Computed values

Q: What does SevenNet-l3i5 (machine-learned potential) give for Ba2CoIr3Cu2 [Pm]?
A: The ΔH_f is -0.05 eV per atom.

Task: estimate the LDA result for CaAuSb [Amm2].
Answer: calculated bandgap 0.00 eV

Q: What does r²SCAN give for BaSrCaTeO6 [Cm]?
A: The lowest zone-centre optic mode frequency (negative when imaginary) is 39.56 cm^-1, the ε_∞ (isotropic average) is 3.568 and the mean long-wavelength refractive index is 1.889.

Task: estimate the r²SCAN result for Os2AlInO8 [P-1] (remark: doubtful).
Answer: S-wave velocity of the polycrystalline material 3.519 km s⁻¹ and Debye characteristic temperature from elastic data 529.7 K

Q: What does HSE give for Ga3NAs2 [P3m1]?
A: The cell volume per atom is 18.9 Å^3/atom.

Q: What does GGA-PBEsol give for BaSrGeSe4 [Pm] (remark: doubtful)?
A: The ε_∞ (isotropic average) is 6.484 and the mean long-wavelength refractive index is 2.546.

Q: What does MGGAC give for Hf2CN4 [P-3m1]?
A: The hole conductivity effective mass (directional harmonic mean) is 1.423 m₀.

Q: What does GGA-PBEsol give for In2B5N6P [R3m]?
A: The lowest zone-centre optic mode frequency (negative when imaginary) is 55.67 cm^-1.

Q: What does MS2 give for BaCuSn [P-6m2]?
A: The electronic density of states near the Fermi level (within about 0.2 eV) is 0.759 states/eV per atom and the average Fermi velocity is 4.058 10⁵ m/s.

Task: estimate the HSE12s result for ZrIrLiAl [F-43m].
Answer: calculated bandgap 0.00 eV

Task: estimate the GGA-PBEsol result for La2RuAg [P21/m].
Answer: ΔH_f -0.24 eV per atom

Task: estimate the r2SCAN0 result for Sc5GaN6 [P2/m].
Answer: calculated bandgap 2.32 eV

Q: What does r²SCAN give for BaSr2CdTe4 [Cmmm]?
A: The cell volume per atom is 36.7 Å^3/atom.

Task: estimate the GGA-PBEsol result for NaIrS2 [R3m].
Answer: Debye characteristic temperature from elastic data 267.2 K

Q: What does HSE give for Mg2Pb2SnS5 [R3m]?
A: The cell volume per atom is 22.5 Å^3/atom.

Task: estimate the LDA result for ordered In0.5Al0.5Sb0.25As0.75 [P-4m2] (+1.5% uniaxial deformation along [001]).
Answer: cell volume per atom 26.3 Å^3/atom

Q: What does GGA-PBEsol give for ScYN2 [P4mm]?
A: The shear modulus (VRH average) is 138.4 GPa, the Hill-averaged Young's modulus is 331.7 GPa, the C11 is 367.8 GPa, the C12 is 91.37 GPa, the C13 is 90.28 GPa and the C33 is 370.9 GPa.

Task: estimate the LDA result for magnesium sesquicarbide [Pnnm] (-1.2% (001) biaxial strain).
Answer: calculated minimum vertical band gap 2.782 eV

Task: estimate the GGA-PBEsol result for SnHfSi2O8 [Cmm2].
Answer: cell volume per atom 10.0 Å^3/atom

Task: estimate the HSE result for InGa3Al2N6 [P-4m2].
Answer: calculated minimum vertical band gap 2.687 eV

Q: What does PET-OMAD-S (machine-learned potential) give for NaZr2BiTe2 [R-3m] (at p = 1.5 GPa) (remark: doubtful: it relaxed to a cell whose proportions differ from the given one's by over 8%)?
A: The lowest zone-centre optic mode frequency (negative when imaginary) is 70.24 cm^-1.

Task: estimate the MEAM (force field) result for CoNi5 [P4/mmm] (-0.8% uniaxial deformation along [110]).
Answer: lowest zone-centre optic mode frequency (negative when imaginary) 107.2 cm^-1

Task: estimate the WC result for molybdenum triboride [R-3m].
Answer: cell volume per atom 9.1 Å^3/atom

Q: What does HSE give for Pb3ZnSeTe3 [Pm]?
A: The cell volume per atom is 35.5 Å^3/atom.